DFT results

At the HSE06 hybrid DFT level, LaSn [Cmcm, #63] ([100]–[010] shear strain: +1.5%) shows an electronic density of states near the Fermi level (within about 0.2 eV) of 0.586 states/eV per atom and a ⟨vF⟩ of 4.239 10⁵ m/s. According to DFT-LDA, Sr3PtAl2InGe2 [Amm2, #38] has an electronic density of states near the Fermi level (within about 0.2 eV) of 0.408 states/eV per atom. At the HSE06 hybrid DFT level, CoSc2O [R-3m, #166] ([0001] axis strained uniaxially by -3%) shows an electronic density of states near the Fermi level (within about 0.2 eV) of 0.443 states/eV per atom, a ⟨vF⟩ of 4.670 10⁵ m/s, an E_strain of 8.389 meV/atom and a uniaxial stress (+ tensile, − compressive) of -6.287 GPa. According to r2SCAN meta-GGA, Ta3Rh5 [Cmmm, #65] (+2.4% (010) biaxial strain, out-of-plane dimension fixed) has an electronic density of states near the Fermi level (within about 0.2 eV) of 0.724 states/eV per atom and an average in-plane stress (tensile positive) of 12.73 GPa.